Th2CSe (R-3m), (10-17) surface plane by r2SCAN+rVV10 => work function 3.1 eV
K3Cu2Au11 (C2/m) by r²SCAN => bulk modulus 83 GPa
La2InO2 (I4/mmm) by HSE => computed lowest direct bandgap 0.18 eV
Zr2NbSi2 (Cmmm) by r²SCAN => ΔEf -0.9 eV/atom
GdTiTaO6 (P21/c), elements: metals by r²SCAN => E_form of the lowest-energy stoichiometric antisite pair 0.15 eV
Sc4AsSe3 (I4/mmm) by r2SCAN+rVV10 => V/N 20 Å^3/atom
Ba8Sr8Ca7GdMo8O47N (P1) by r²SCAN (remark: the magnetic order is undecided) => maximum local magnetic moment 6.83 μ_B, Js 0.07 T, energetic preference for ferromagnetism over the lowest-lying alternative ordering 0.0 meV per magnetic atom
Ta8Ir8Cu3Ga3Sn5 (R3m) by r²SCAN => magnetic moment per atom 0.0 μB/atom
Cs2GeTe3 (C2/m) by r2SCAN+rVV10 => D_calc 4.54 g/cm³, energy relative to competing phases 14 meV per atom, cohesive energy 2.99 eV/atom
Ba2AcZr3AsO8 (Pmma) by r²SCAN => V/N 17 Å^3/atom
B2AsP (Pna2_1), (1 2 0) surface plane by r2SCAN+rVV10 => γ_surf 1.6 J m⁻²
SnCl2F2 (I4_1/a) by r²SCAN => ΔEf -1.9 eV/atom
Pu2C3-type Y2C3, (3 2 1) surface plane by r2SCAN+rVV10 => γ_surf 1.5 J m⁻²
Cd3Sc2Ge3O12 garnet, oxygen vacancy by r2SCAN, against HSE06's band edges => donor transition level below the conduction band minimum 1.55 eV, min(ET − EV, EC − ET) for the deepest defect level 1.55 eV
Sc2CF2 (P-3m1) by r²SCAN => computed lowest direct bandgap 1.70 eV
Na8Au2Te5Cl30 (P-1) by r2SCAN+rVV10 => bulk modulus 13 GPa
Pt8Zn6Te (P4/mmm) by r²SCAN => bulk modulus 178 GPa
MgPt (P4/mmm) by r2SCAN-L => V/N 16 Å^3/atom
LuScPd (C2/m) by r²SCAN => V/N 21 Å^3/atom
RhBiSb (P2_1/c), (0 1 0) surface plane by r²SCAN => work function 4.5 eV
Co7AuAs16O48 (P1) by r2SCAN+U => V/N 10 Å^3/atom
Ni3Pt2Ag2 (R-3m) by r2SCAN+rVV10 (remark: the magnetic order is undecided) => maximum local magnetic moment 0.89 μ_B, Js 0.00 T, modulus of the electron spin polarization P(EF) 0.00 %, energetic preference for ferromagnetism over the lowest-lying alternative ordering -1 meV per magnetic atom
RbTi2N3 (Cmc2_1) by r2SCANh => ΔEf -1.4 eV/atom
RbNdMo2O8 (Pbcn) by r²SCAN => D_calc 4.47 g/cm³, energy relative to competing phases -36 meV per atom